Calculated properties

formula, space group, system, functional, remark, result
"(2×1)-reconstructed diamond(100), dimer atoms each terminated by one H", -, "etch step (*C)2(*CH)CH + CH3(g) → (*C)2(*CH)C• + CH4(g) (CH3• taking H), 1.01 nm² cell", HSE06-D3(BJ)//r²SCAN+rVV10, this method missed its lab check on barriers; semilocal DFT tends to lower or remove radicals' barriers, E_a (from the adsorbed state) 0.45 eV; barrier height relative to the separated reactants 0.33 eV; activation energy of the reverse reaction starting from the adsorbed products 0.58 eV
Al(CH3)3 adsorbed on Al-terminated Al3Ti(110) precovered with 15.0 F per nm², -, 1.4 nm² cell, r²SCAN+rVV10//rev-vdW-DF2, the same calculation in rev-vdW-DF2 missed its lab check on clean surfaces; the surface itself rearranges; an adsorbed state may be short-lived; the layer has a lower arrangement that the search missed; may include a further rebuilding of the surface; it binds differently on the clean surface, "E_ads − E_ads(clean surface), positive if weaker 0.20 eV"
α-Al2O3(0001) slab with a fluorinated surface holding 10.2 F per nm², -, "ligand transfer F* + SiCl4 → Cl* + SiFCl3, which hands Cl to a top Al atom (originally bonded to 2 O and 2 F; already with 1 Cl in place of as many F), 1.37 nm² cell", transition-state theory on RPBE//r²SCAN+rVV10, r2SCAN+rVV10 missed its lab check on barriers; a lower path may exist; the starting surface has a lower form, "common logarithm of the reaction frequency per free site in s⁻¹ at 150 °C, gas supplied at 1 Torr -30.2; common logarithm of the reaction frequency per free site in s⁻¹ at 250 °C, gas supplied at 1 Torr -24.3; common logarithm of the reaction frequency per free site in s⁻¹ at 350 °C, gas supplied at 1 Torr -20.2"
MgO, Fm-3m, "Ca migration by the vacancy mechanism, path: the lowest for long-range travel, on Mg's site, paired with a vacancy of Mg, charge -2", GGA-PBEsol, not checked against measurements, "lowest eigenvalue of the saddle-point elastic dipole tensor relative to the orientation-averaged ground state (positive for lattice expansion) -6.1 eV; ΔP_2 (ΔP_1 ≤ ΔP_2 ≤ ΔP_3), principal values of the saddle-point elastic dipole minus the orientation-averaged ground-state dipole, positive = expansive -3.5 eV; largest principal value of the saddle-point elastic dipole tensor relative to the orientationally averaged ground-state dipole tensor (positive for lattice expansion) 18.9 eV"
β-gallium(III) oxide, -, "iron-hydrogen pair (Fe_Ga–H_i), charge 0, spin 2, on the Ga site with 6 O at a mean 2.00 Å, about C1 symmetry, nucleus: H with 1 O at 0.99 Å, part of the defect, 3.01 Å from the atom with the most spin", DD-PBE0 on HSE06 geometries, -, isotropic hyperfine constant a of the ¹H nucleus 1.34 MHz; ¹H anisotropic hyperfine constant b (A∥ = a + 2b) 2.88 MHz; N↑ − N↓ in the atom's Voronoi cell 0.004 electrons
InSb (F-43m) with Si on 6.25% of the In sites (9.0×10²⁰ cm⁻³), -, "periodic array of neutral dopants, at the undoped r2SCAN+rVV10 lattice, no spin-orbit coupling", LAK on r²SCAN geometries, the same calculation in HSE06 missed its lab check; the sampled k-points may miss some valleys, increase in the absorption threshold energy on adding the same number of electrons to the undoped host in jellium 1.058 eV; Drude effective mass of the pure host with as many conduction electrons on a homogeneous positive background 0.209 m_0; bare plasma energy of the jellium-doped host at the same electron density 2.44 eV
CH3CH(CH3)C(CH3)CH3(ads) on RuAl(110) with Al/Ru termination, -, -, optB88-vdW//rev-vdW-DF2, "the same calculation in rev-vdW-DF2 missed its lab check; some starts fell apart, so it may be short-lived", formation energy referenced to gas-phase CH4 and H2 3.32 eV
monoclinic hafnia, -, "lutetium-copper pair (Lu_Hf–Cu_i), charge +2", r²SCAN, -, average Bader charge of 2 O atoms 1.4 Å from the defect center -1.17 e; Bader charge on a single O atom at 2.3 Å from the defect centre -1.36 e; Bader charge on a single O atom at 2.6 Å from the defect centre -1.30 e; Bader charge on a single Hf atom at 2.8 Å from the defect centre 2.61 e; Bader charge on a single O atom at 2.8 Å from the defect centre -1.37 e; Bader charge on a single O atom at 3.0 Å from the defect centre -1.36 e
reaction Al(EtCp)Cl* → AlCl* + (EtCp)* on Al-terminated NiAl(100), -, -, harmonic transition-state theory on r²SCAN+rVV10//rev-vdW-DF2, "the same calculation in rev-vdW-DF2 missed its lab check on barriers; the barrier may be far too high, as the path may not begin at the reactant's lowest pose; no saddle, as the path falls straight to the products", "300 °C reverse rate constant per site at unit coverages, log10(k/s⁻¹) -0.1"
"amorphous mixed oxide of indium, gallium and zinc in the atomic proportions 2:3:1", -, "O atom (bonded to 3 In and 1 Ga; to 3 In and 1 Zn without the defect; 2.49 Å from the defect) at an O vacancy holding one H (charge +1; as H on metal; the missing O was bonded to 1 In, 1 Ga and 1 Zn; nearest metals In at 1.7 Å, Zn at 2.1 Å, Ga at 2.4 Å, In at 3.2 Å and In at 3.4 Å)", LAK on r²SCAN geometries, such values missed their lab check; a learned potential made the glass; includes a lasting rearrangement of the glass, ¹⁷O quadrupolar coupling constant C_Q -2.83 MHz
gas-phase proton-transfer reaction GeCl4 + PH3 → GeCl3PH2 + HCl, -, -, PBE0-D3(BJ)//ωB97X-D3(BJ), the same calculation in ωB97M-V missed its lab check on activation energies, "ΔH‡ (298 K, singlet path, vs. separated reactants) 125.3 kJ mol⁻¹"
one N atom on free-standing monolayer h-BN with a four-atom hole (one N and its three neighbours) whose 6 rim atoms each carry one H, -, at a site where it displaces an atom of the sheet, r²SCAN+rVV10, bonds of the sheet break open, guest–midplane distance 1.26 Å; radial distance from the surface normal through the defect centre 1.58 Å; distance d(N–H) from the guest N to the sheet's closest H 1.02 Å; shortest distance from the guest N to the sheet's N 1.36 Å
tungsten carbide (WC), P-6m2, iron-on-tungsten substitution (FeW), RPBE on r²SCAN geometries, -, Fe magnetic moment 0 μ_B
antimony (Sb), R-3m, "decohesion between adjacent (01-12) planes, A7 structure, cut between atomic planes 2.92 Å apart", r²SCAN, not checked against measurements, ideal work of separation W_sep to create two unrelaxed surfaces 0.955 J/m^2; peak tensile stress in unrelaxed cleavage 7.06 GPa; separation δ at maximum traction 0.49 Å; rigid separation energy per cut bond 0.60 eV
α-GeSe, Pnma, Zn on Ge's site, DD-RSH-CAM, a charge may not be stable, (0/-2) transition level below the conduction band 0.08 eV
zinc-blende SiGe, F-43m, "gold-on-silicon substitution (AuSi), an ordered alloy, charge 0, spin 1/2, about Cs symmetry, nucleus: Si with 4 Ge at 2.35 to 2.40 Å, 4.78 Å from the atom with the most spin", r²SCAN on HSE06 geometries, "not the lowest state that a search found; the ground state is unsure; sensitive to the k-mesh; rough, as it's sensitive to the k-mesh; the isotropic part lacks core polarization", isotropic hyperfine constant a(²⁹Si) 9.93 MHz; A_dip(²⁹Si) (A∥ = A_iso + 2A_dip) 1.89 MHz